First-principles data

Crystal, Case, Functional, Remark, Result
the reaction cyclo[CH(Si)CHCHCHCH]* → (Cp)* + Si* on Si-terminated tetragonal MoSi2(112), -, optB88-vdW//rev-vdW-DF2, not checked against measurements; the surface itself rearranges, reaction energy with each species adsorbed separately -0.11 eV
low-density a-InGaZnO4 (ρ = 5.24 g/cm³), "O atom (neighbours Zn at 1.89 Å (which has 4 O), Zn at 2.02 Å (4 O), In at 2.15 Å (5 O), In at 2.17 Å (6 O); 2.45 Å from the defect) at interstitial H (charge 0; as H on metal; nearest metals Zn at 1.7 Å, Zn at 2.3 Å, Zn at 2.9 Å, Ga at 3.1 Å and In at 3.4 Å)", LAK on r2SCAN geometries, a learned potential made the glass; this form is never the stable one in HSE06, ¹⁷O isotropic hfcc -53.4 MHz; principal value of A(¹⁷O) with the smallest magnitude -40.5 MHz; intermediate-magnitude principal value of the ¹⁷O hyperfine tensor -40.9 MHz; ¹⁷O hyperfine coupling Azz (largest-magnitude principal value) -78.9 MHz
the aqueous cleavage of the Si-O bond of Si(OH)2F-OSi(OH)3 (a cluster model of SiO2) by NH2OH (by its O), "3 further explicit waters, etchant at 1 mol/L, associative path", ωB97M-V/C-PCM//B3LYP-D4, this method missed its lab check, "Gibbs free energy of association of the separated reactants into the reactant complex at 25 °C 10.4 kJ mol⁻¹; first transition-state free energy referenced to the reactants at infinite separation (silicon–oxygen bond formation, 25 °C) 29.1 kJ mol⁻¹; ΔG(INT1, adduct) at 25 °C relative to separated reactants 10.7 kJ mol⁻¹; Gibbs free energy change from the separated reactants to the second intermediate, an adduct, at 25 °C 70.7 kJ mol⁻¹; TS3 free energy vs. free reactants (Si-O bond rupture, 25 °C) 75.7 kJ mol⁻¹; G(product complex) − G(separated reactants) at 25 °C 35.9 kJ mol⁻¹"
low quartz (silicon(IV) oxide), "C_i, net spin 0 μB at charge 0 and 1 μB at charge -1", hybrid DFT (HSE06), one vibration describes it poorly; such values missed their lab check, "Huang–Rhys factor S for relaxation in charge state 0 from the geometry of charge state -1 81; effective phonon energy ħΩ in charge state 0, along the 0/-1 configuration coordinate 24 meV; Huang–Rhys factor S for relaxation in charge state -1 from the geometry of charge state 0 40; effective phonon energy ħΩ in charge state -1, along the 0/-1 configuration coordinate 36 meV; free-to-bound emission linewidth at 0 K (hole capture in charge state -1) 0.62 eV"